Calculated properties

formula  system  method  remark  result
methylated amorphous SiO2 (a model of SiOCH), with 2.8 Si-CH3 and 1.4 OH per nm²  reaction O-H* + RuCp2 → O-Ru(C5H5)* + CpH (RuCp2 = bis(cyclopentadienyl)ruthenium) at a full inhibitor layer of (dimethylamino)trimethylsilane (bound by SiMe3(NMe2) + H* → SiC3H9* + C2H7N; 0.7 per nm²), 1.45 nm² cell, gas at 10 Pa  transition-state theory on optB88-vdW//r2SCAN+rVV10  not checked against measurements; one patch of a glass that a learned potential made; the slab may have a lower form; with estimated vibrations  Arrhenius activation energy of the reaction from the adsorbed state at 250 °C 2.21 eV; common logarithm of the forward reaction rate coefficient (per second, from the adsorbed state) at 250 °C -9.3; log10 of the backward rate constant (s⁻¹) at 250 °C 6.9; Arrhenius-form activation energy for release of the gaseous product from the surface at 250 °C 1.37 eV; log10 of the first-order rate constant for desorption of the gaseous product in s⁻¹ at 250 °C 5.4; base-10 logarithm of the reactive sticking coefficient, 250 °C -20.5
amorphous-like RuO$_2$ layer on Ru(0001) with 3.8 surface OH per nm² (modelling Ru's native oxide)  reaction Ru(EtCp)2 → C14H17Ru* + H* (by C-H scission; Ru(EtCp)2 = bis(ethylcyclopentadienyl)ruthenium) at a full inhibitor layer of (dimethylamino)trimethylsilane (bound by SiMe3(NMe2) + H* → SiC3H9* + C2H7N; 2.5 per nm²), at a gas pressure of 10 Pa, in a 1.57 nm² simulation cell  transition-state theory on optB88-vdW//r2SCAN+rVV10  not checked against measurements; from a constrained structure, not a true saddle; its electronic state is in doubt; one patch of a glass that a learned potential made; with estimated vibrations  Arrhenius activation energy of the reaction from the adsorbed state at 250 °C 2.75 eV; common logarithm of the forward reaction rate coefficient (per second, from the adsorbed state) at 250 °C -13.9; log10 of the forward rate per site in s⁻¹ at 250 °C, ignoring the reverse reaction -20.0
OH- and NH-terminated β-Si$_3$N$_4$(0001) (6.0 OH/nm², 6.0 NH/nm²)  reaction Ru(tmm)(CO)3 → Ru(tmm)(CO)2* + CO (Ru(tmm)(CO)3 = tricarbonyl(trimethylenemethane)ruthenium) at a full inhibitor layer of (dimethylamino)trimethylsilane (bound by SiMe3(NMe2) + H* → SiC3H9* + C2H7N; 2.0 per nm²), at a gas pressure of 10 Pa, in a 1.50 nm² simulation cell  transition-state theory on ωB97M-V//r2SCAN+rVV10  not checked against measurements; a higher saddle may lie on the way; an unconfirmed saddle; the slab has a lower form; with estimated vibrations  Arrhenius activation energy of the reaction from the adsorbed state at 250 °C 2.57 eV; common logarithm of the forward reaction rate coefficient (per second, from the adsorbed state) at 250 °C -11.2; log10 of the backward rate constant (s⁻¹) at 250 °C 8.2; base-10 logarithm of the reactive sticking coefficient, 250 °C -25.2
Mo(110) (clean surface)  reaction HfCl4 → HfCl4* (between the inhibitors) at a full inhibitor layer of trimethoxy(propyl)silane (bound by Si(nPr)(OMe)3 → SiC5H13O2* + CH2O* + ½ H2; 2.0 per nm²), less one molecule per cell,, at a gas pressure of 10 Pa, in a 1.54 nm² simulation cell  transition-state theory on optB88-vdW//r2SCAN+rVV10  not checked against measurements; from a constrained structure, not a true saddle; the top may be a constrained point on the way into the layer; with estimated vibrations  Arrhenius activation energy of the reaction from the adsorbed state at 250 °C 1.86 eV; common logarithm of the forward reaction rate coefficient (per second, from the adsorbed state) at 250 °C -4.4; log10 of the backward rate constant (s⁻¹) at 250 °C -7.8; base-10 logarithm of the reactive sticking coefficient, 250 °C -0.1
TiN(111), with a full layer of O in the places of the next N, and H on one O in three, carrying the product of O-H* + RuO4 → O* and (RuO4·H)*  reaction RuO3(OH)* + H2 → RuHO2(OH)2*, at a gas pressure of 10 Pa, in a 0.93 nm² simulation cell  transition-state theory on r2SCAN+rVV10  not checked against measurements; a structure isn't fully relaxed; includes a rearrangement of the surface; the adsorbed molecule has a nearly broken bond; the reference surface relaxed to a lower form  Arrhenius activation energy of the reaction from the adsorbed state at 250 °C 1.07 eV; log10(A / s⁻¹) for the reaction from the adsorbed state at 250 °C 13.3; common logarithm of the forward reaction rate coefficient (per second, from the adsorbed state) at 250 °C 3.0; log10 of the forward rate per site in s⁻¹ at 250 °C, ignoring the reverse reaction 2.0
a-Al$_2$O$_3$ slab with 7.2 surface OH per nm²  reaction [C6H6N]* + Mo(MeCp)(CO)2(NO) → [C6H6N]Mo(MeCp)(CO)(NO)* + CO (Mo(MeCp)(CO)2(NO) = dicarbonyl(methylcyclopentadienyl)(nitrosyl)molybdenum) at a full inhibitor layer of aniline (bound by aniline + OH* → C6H6N* + H2O; 4.5 per nm²), at a gas pressure of 10 Pa, in a 1.11 nm² simulation cell  transition-state theory on rev-vdW-DF2//r2SCAN+rVV10  not checked against measurements; from a constrained structure, not a true saddle; one patch of a glass that a learned potential made; the slab has a lower form; with estimated vibrations  Arrhenius activation energy of the reaction from the adsorbed state at 250 °C 4.91 eV; common logarithm of the forward reaction rate coefficient (per second, from the adsorbed state) at 250 °C -36.0; base-10 logarithm of the reactive sticking coefficient, 250 °C -49.9
a-HfO$_2$ slab with 6.7 surface OH per nm²  reaction O-H* + HfCl4 → O-HfCl3* + HCl at a full inhibitor layer of butylphosphonic acid (bound by BuPO3H2 + OH* → PC4H10O3* + H2O; 3.3 per nm²), less one molecule per cell,, at a gas pressure of 10 Pa, in a 1.19 nm² simulation cell  transition-state theory on HSE06-D3(BJ)//r2SCAN+rVV10  not checked against measurements; an unconfirmed saddle; one patch of a glass that a learned potential made; with estimated vibrations  Arrhenius activation energy of the reaction from the adsorbed state at 250 °C 0.18 eV; common logarithm of the forward reaction rate coefficient (per second, from the adsorbed state) at 250 °C 11.4; base-10 logarithm of the reactive sticking coefficient, 250 °C 0.0
amorphous TiO2 with 4.1 OH per nm²  reaction O-H* + Ru(tmm)(CO)3 → O-Ru(CO)3(tmm·H)* (Ru(tmm)(CO)3 = tricarbonyl(trimethylenemethane)ruthenium) at a full inhibitor layer of ethanol (bound by EtOH + OH* → C2H5O* + H2O; 4.1 per nm²), less one molecule per cell,, 1.46 nm² cell, gas at 10 Pa  transition-state theory on ωB97M-V//r2SCAN+rVV10  not checked against measurements; one patch of a glass that a learned potential made; with estimated vibrations  Arrhenius activation energy of the reaction from the adsorbed state at 250 °C 1.63 eV; common logarithm of the forward reaction rate coefficient (per second, from the adsorbed state) at 250 °C -3.2; log10 of the backward rate constant (s⁻¹) at 250 °C -1.1; log10 of the forward rate per site in s⁻¹ at 250 °C, ignoring the reverse reaction -10.8
W(110) (clean surface)  reaction MoCl5 → MoCl4* + Cl* at a full inhibitor layer of (dimethylamino)dimethyl(octyl)silane (bound by SiMe2(nOct)(NMe2) → SiC11H26N* + CH3*; 1.3 per nm²), less one molecule per cell,, at a gas pressure of 10 Pa, in a 1.48 nm² simulation cell  transition-state theory on rev-vdW-DF2//r2SCAN+rVV10  not checked against measurements; from a constrained structure, not a true saddle; other bonds change too; the inhibitors move aside, over an unknown barrier; with estimated vibrations  Arrhenius activation energy of the reaction from the adsorbed state at 400 °C 0.55 eV; common logarithm of the forward reaction rate coefficient (per second, from the adsorbed state) at 400 °C 9.1; log10 of the backward rate constant (s⁻¹) at 400 °C 7.1; log10 of the forward rate per site in s⁻¹ at 400 °C, ignoring the reverse reaction 4.1
Cu(111) (clean surface)  reaction Ru(tmm)(CO)3 → Ru(tmm)(CO)2* + CO* (Ru(tmm)(CO)3 = tricarbonyl(trimethylenemethane)ruthenium) at a full inhibitor layer of butylamine (bound by BuNH2 → C4H10N* + ½ H2; 6.1 per nm²), less one molecule per cell,, at a gas pressure of 10 Pa, in a 1.48 nm² simulation cell  transition-state theory on rev-vdW-DF2//r2SCAN+rVV10  not checked against measurements; an unconfirmed saddle; with estimated vibrations  Arrhenius activation energy of the reaction from the adsorbed state at 250 °C 3.01 eV; common logarithm of the forward reaction rate coefficient (per second, from the adsorbed state) at 250 °C -15.9; log10 of the backward rate constant (s⁻¹) at 250 °C 12.2; log10 of the forward rate per site in s⁻¹ at 250 °C, ignoring the reverse reaction -26.2
Ru(0001) (clean surface)  reaction [C4H10O3P]H* + HfCp(NMe2)3 → [C4H10O3P]Hf(C5H5)(NMe2)2* + HNMe2 (HfCp(NMe2)3 = (cyclopentadienyl)tris(dimethylamido)hafnium) at a full inhibitor layer of butylphosphonic acid (bound by BuPO3H2 → PC4H10O3* + ½ H2; 5.7 per nm²), at a gas pressure of 10 Pa, in a 1.57 nm² simulation cell  transition-state theory on optB88-vdW//r2SCAN+rVV10  not checked against measurements; from a constrained structure, not a true saddle; its electronic state is in doubt; the reference layer relaxed to a lower form; with estimated vibrations  Arrhenius activation energy of the reaction from the adsorbed state at 250 °C 6.13 eV; common logarithm of the forward reaction rate coefficient (per second, from the adsorbed state) at 250 °C -50.7; base-10 logarithm of the reactive sticking coefficient, 250 °C -61.4
bare Rh(111)  reaction MoCl5 → MoCl4* + Cl*, 0.99 nm² cell, gas at 10 Pa  transition-state theory on optB88-vdW//r2SCAN+rVV10  r2SCAN+rVV10 missed its lab check on sticking probabilities; its electronic state is in doubt; r2SCAN+rVV10's magnetism here may be an artefact  Arrhenius activation energy of the reaction from the adsorbed state at 250 °C 0.15 eV; common logarithm of the forward reaction rate coefficient (per second, from the adsorbed state) at 250 °C 11.3; log10 of the backward rate constant (s⁻¹) at 250 °C 8.7; log10 of the forward rate per site in s⁻¹ at 250 °C, ignoring the reverse reaction 4.1